Simulation summary

| Compound | System | Method | Remark | Charge state stable throughout the band gap of GaN [e] |
|---|---|---|---|---|
| C_Ga near the Si₃N₄/GaN polar-face interfaces | distance from interface 1 5.7 Å, within GaN, (0001) Ga-face in contact with Si₃N₄ | HSE06 | one site in one model; shallow levels aren't counted | 1 |
| Mg replacing Ga near the interface between an Al₂O₃ overlayer and GaN(0001) | distance from interface 1 0.6 Å, within GaN, (0001) Ga-face in contact with Al₂O₃ | TASK | one site in one model; shallow levels aren't counted | -1 |
| N vacancy with added 2 F near the interface of pseudomorphic Al0.25Ga0.75N on GaN(0001) | 1.0 Å into the Al0.25Ga0.75N from interface 1, the Ga face, (0001), of GaN against Al0.25Ga0.75N | HISS | one site in one model; shallow levels aren't counted | 1 |
| a Ga dangling bond (backed by three N) with added H near the interface of SiO2 on GaN(1-100) | 0.7 Å into the GaN from interface 2 | HSE06 | one site in one model; shallow levels aren't counted; a lower structure may be missing; a form with H as a separate proton is probably lower | 0.00 |